Compound & Case & Functional & Remark & Thermochemical threshold energy at 0 K [eV] \\
\hline
dissociative attachment process e + HfCl₄(NH₃) → Cl⁻ + HfCl₃(NH₃) in the gas phase & - & ωB97M-V//ωB97X-D3(BJ) & not checked against measurements & 1.59 \\
dissociative attachment process e + SiHBr → H⁻ + SiBr in the gas phase & - & r²SCAN-D4//ωB97X-D3(BJ) & not checked against measurements & 2.26 \\
capture of a free electron by vapor-phase Co(SiH₃)(CO)₂ with dissociation to Co(CO)₂⁻ + SiH₃ & - & CCSD(T)//ωB97X-D3(BJ) & not checked against measurements; a ground state's spin is unsure & 1.08 \\
gas-phase ion-pair formation e⁻ + MoO2Cl(NEt2) → MoO2(NEt2)⁺ + Cl⁻ + e⁻ & - & r²SCAN-D4//ωB97X-D3(BJ) & not checked against measurements & 8.58 \\
the gas-phase dissociative electron attachment e⁻ + TaOBr2 → TaBr2⁻ + O & - & r²SCAN-D4//ωB97X-D3(BJ) & not checked against measurements; a ground state's spin is unsure & 6.87 \\
TiBr(g) + e⁻ → Ti(g) + Br⁻(g) & - & PBE0-D3(BJ)//ωB97X-D3(BJ) & not checked against measurements; a ground state's spin is unsure & 0.82 \\
the gas-phase dissociative ionization e⁻ + InH2(OEt) → InH2⁺ + OEt + 2 e⁻ & - & r²SCAN-D4//ωB97X-D3(BJ) & not checked against measurements; a structure keeps a stray imaginary mode & 9.90 \\
gas-phase DEA reaction e⁻ + SH → S⁻ + H & - & r²SCAN-D4//ωB97X-D3(BJ) & not checked against measurements & 1.55 \\
gas-phase dissociative ionization e⁻ + SnMe3F → SnMe3 + F⁺ + 2 e⁻ & - & r²SCAN-D4//ωB97X-D3(BJ) & not checked against measurements & 22.81 \\
ion-pair process e⁻ + IrH(CO)₃ → [IrH(CO)₂]⁻ + [CO]⁺ + e⁻ (gas phase) & - & ωB97M-V//ωB97X-D3(BJ) & not checked against measurements; unsure, as CCSD(T) disagrees & 14.57 \\
dissociative attachment process e + FeH₂(CO) → H⁻ + FeH(CO) in the gas phase & - & CCSD(T)//ωB97X-D3(BJ) & not checked against measurements; a ground state's spin is unsure & 1.14 \\
gas-phase dissociative ionization e⁻ + Hmmp → CH3OCH2C(CH3)2 + OH⁺ + 2 e⁻ & parent molecule: 1-methoxy-2-methyl-2-propanol & PBE0-D3(BJ)//ωB97X-D3(BJ) & - & 16.87 \\
gas-phase ion-pair formation e⁻ + AlH(iBu) → Al(iBu)⁺ + H⁻ + e⁻ & - & ωB97M-V//ωB97X-D3(BJ) & not checked against measurements & 8.30 \\
gas-phase dissociative electron attachment e⁻ + PhCN → Ph⁻ + CN & parent molecule: benzonitrile & PBE0-D3(BJ)//ωB97X-D3(BJ) & not checked against measurements & 4.97 \\
the gas-phase ion-pair formation e⁻ + IrCp(CO)(PF3) → Ir(CO)(PF3)⁺ + Cp⁻ + e⁻ & - & ωB97M-V//ωB97X-D3(BJ) & not checked against measurements & 10.64 \\
gas-phase ion-pair formation e⁻ + BMe2F → BMeF⁺ + CH3⁻ + e⁻ & - & CCSD(T)//ωB97X-D3(BJ) & not checked against measurements & 11.36 \\
gas-phase reaction e + VOF₂ → VOF + F⁺ + 2e & - & PBE0-D3(BJ)//ωB97X-D3(BJ) & not checked against measurements & 22.88 \\
the gas-phase dissociative electron attachment e⁻ + C2F5Br → CF2BrCF2⁻ (as loosely held pieces) + F & parent molecule: bromopentafluoroethane & B2GP-PLYP-D3(BJ)//ωB97X-D3(BJ) & not checked against measurements & 2.38 \\
gas-phase electron–WF₂(OH) collision process yielding the WF(OH)⁺ fragment ion, a neutral F atom and 2 free electrons & - & B2GP-PLYP-D3(BJ)//ωB97X-D3(BJ) & not checked against measurements; a ground state's spin is unsure & 12.94 \\
gas-phase negative ion formation via e⁻ + ReS₃ → ReS₂⁻ + S & - & r²SCAN-D4//ωB97X-D3(BJ) & not checked against measurements & 2.84 \\
gas-phase electron–CF₃CHFCHF₂ collision process yielding the CHF₂CFCF₃⁺ fragment ion, a neutral H atom and 2 free electrons & parent molecule: 1,1,1,2,3,3-hexafluoropropane & ωB97M-V//ωB97X-D3(BJ) & - & 13.93 \\
the gas-phase dissociative ionization e⁻ + ZrF3(OH) → ZrF2(OH) + F⁺ + 2 e⁻ & - & CCSD(T)//ωB97X-D3(BJ) & not checked against measurements & 24.07 \\
the gas-phase ion-pair formation e⁻ + SiH3(NSi2H6) → SiH3⁻ + NSi2H6⁺ (rearranged) + e⁻ & - & PBE0-D3(BJ)//ωB97X-D3(BJ) & not checked against measurements & 9.00 \\
the gas-phase dissociative electron attachment e⁻ + MoO2Cl(NH2) → MoO2Cl + NH2⁻ & - & CCSD(T)//ωB97X-D3(BJ) & not checked against measurements; some of this molecule's thresholds have a large triples correction & 3.20 \\